Computed values

Task: estimate the DFT-PBEsol result for a neutral Br vacancy in Br4Cl2MnTl2 (I4/mmm) (36-atom host supercell).
Answer: net spin moment of the cell 13 μB and largest spin moment on one atom 3.446 μB

Task: estimate the DFT-PBEsol result for N replacing O (site 1 of 2) in F4KNaO2W (P4/nmm) (with 25% nitrogen).
Answer: net spin moment of the cell 1 μB and largest spin moment on one atom 0.484 μB

Q: What does r2SCAN+D4 give for a neutral N vacancy in ordered Hg0.5Zn0.5C2N2S2 (P1) (28-atom host supercell)?
A: The net spin moment of the cell is 1 μB and the largest spin moment on one atom is 0.282 μB.

Q: What does DFT (LDA) give for Sr replacing La (site 2 of 2) in triclinic La2O9W2 (substitution level 1/4)?
A: The net spin moment of the cell is 0.999 μB and the largest spin moment on one atom is 0.427 μB.

Task: estimate the r2SCAN+rVV10 result for neutral antisite Cu on the Ga sublattice in CuGaHg2Se4 (I-42m) (32-atom host supercell) (remark: doubtful).
Answer: net spin moment of the cell 0.309 μB and largest spin moment on one atom 0.035 μB

Task: estimate the DFT-r2SCAN result for a neutral Mg vacancy (site 2 of 3) in Mg3Sc2SiO8 (Cm) (28-atom cell).
Answer: net spin moment of the cell 2 μB and largest spin moment on one atom 0.744 μB

Task: estimate the DFT-r2SCAN result for Pb replacing Al (next to 4 Co and 4 Fe) in Al4CoFe3 (P4/mmm) (substitution level 1/16) (remark: doubtful: a reported test of magnetic order or of stability may not show what is said of it).
Answer: net spin moment of the cell 7.357 μB

Task: estimate the rVV10 result for a neutral Se vacancy (site 3 of 3) in ordered HfSnS2.5Se1.5 (Pm) (24-atom host supercell) (remark: doubtful: the moment doesn't fit the electron count, so bands are partly filled on this k-mesh).
Answer: net spin moment of the cell 1.288 μB and largest spin moment on one atom 0.137 μB

Q: What does mBEEF give for O substituting for N (site 5 of 8) in Hf3Zr2V3N8 (R3m) (4.17% O) (remark: doubtful)?
A: The net spin moment of the cell is 14.14 μB.

Task: estimate the r2SCAN+rVV10 result for a neutral Mn vacancy in BaCF2MnO3 (P63/m) (48-atom host supercell).
Answer: net spin moment of the cell 23 μB and largest spin moment on one atom 4.182 μB

Task: estimate the AM05 result for Co replacing Nb in lithium niobite (LiNbO2) (with 25% cobalt) (remark: doubtful: the moment doesn't fit the electron count, so bands are partly filled on this k-mesh).
Answer: net spin moment of the cell 3.728 μB and largest spin moment on one atom 2.752 μB

Q: What does r2SCAN+rVV10 give for P substituting for O (next to 1 Ni and 3 Ti) in NiTi2O5 (Cmcm) (1 in 30)?
A: The net spin moment of the cell is 11 μB and the largest spin moment on one atom is 1.653 μB.